Simulation summary

r2SCAN+rVV10 gives the reaction Ru(EtCp)2 → C14H17Ru* + H* (by C-H scission; Ru(EtCp)2 = bis(ethylcyclopentadienyl)ruthenium) at a full inhibitor layer of aniline (bound by aniline → C6H6N* + ½ H2; 2.0 per nm²) on bare tungsten(110) (1.48 nm² cell) (remark: not checked against measurements) an apparent barrier (transition state vs. separated reactants) of -0.50 eV, a barrier height measured from the adsorbed state of 0.61 eV, a shift of the transition-state energy by the inhibitor, inhibited less uninhibited surface, each at its best site of 3.52 eV and an energy of the adsorbed products relative to the separated reactants of -1.41 eV.
r2SCAN+rVV10 predicts that the reaction O-H* + Ru(acac)2(CO)2 → O-Ru(acac)(CO)2* + Hacac (Ru(acac)2(CO)2 = bis(acetylacetonato)dicarbonylruthenium) at a full inhibitor layer of acetic acid (bound by AcOH + OH* → C2H3O2* + H2O; 3.4 per nm²) on amorphous SiO2 with 4.1 OH per nm² (1.45 nm² cell) (remark: not checked against measurements; from a constrained structure, not a true saddle; one patch of a glass that a learned potential made; other bonds change too; the slab has a lower form) has an apparent barrier (transition state vs. separated reactants) of 1.22 eV and a shift of the transition-state energy by the inhibitor, inhibited less uninhibited surface, each at its best site of 1.43 eV.